Within PBEsol, rhombohedral HfTa2MoO6 in R3 (remark: doubtful) is found to have a lowest q = 0 optical phonon frequency ν_opt (minus sign if imaginary) of 82.90 1/cm. orthorhombic Sn3Si6C in Imm2 was studied in PBEsol, where its lowest q = 0 optical phonon frequency ν_opt (minus sign if imaginary) equals 52.90 1/cm. rhombohedral CoPtF6 in R-3 (+1.6% biaxial strain in the (10-10) plane) was studied in PBEsol, where its lowest q = 0 optical phonon frequency ν_opt (minus sign if imaginary) equals 123.9 1/cm. Within HSE06, monoclinic ordered AgGaS0.5Se1.5 in C2 (+1.6% biaxial strain in the (001) plane) is found to have a lowest q = 0 optical phonon frequency ν_opt (minus sign if imaginary) of 33.21 1/cm.